First-principles data

According to DFT (r2SCAN), Ru in Fm-3m (under a constant hydrostatic tension of 2 GPa, in shear on (111) along [11-2], other stresses relaxed, stress and strain counted from the hydrostatic state) (remark: past the first instability in r2SCAN) has a distance between the Ru-Ru neighbours that the load stretches most (at 10.5% shear strain) of 2.817 Å, a distance between the Ru-Ru neighbours that the load stretches most (at 14% shear strain) of 2.868 Å, a distance between the Ru-Ru neighbours that the load stretches most (at 17.5% shear strain) of 2.923 Å, a distance between the Ru-Ru neighbours that the load stretches most (at 21% shear strain) of 2.979 Å and a distance between the Ru-Ru neighbours that the load stretches most (at 24.5% shear strain) of 3.036 Å.